Ta2AlC in P63/mmc, Os migration by the vacancy mechanism, on Al's site, paired with a vacancy of Al
functional: DFT (r2SCAN)
magnetic moment of Os (in the lowest state): 0 μB
relaxation volume (in the lowest state): 2.0 Å³
shortest Os-Al distance (in the lowest state): 2.56 Å
shortest Os-Ta distance (in the lowest state): 2.70 Å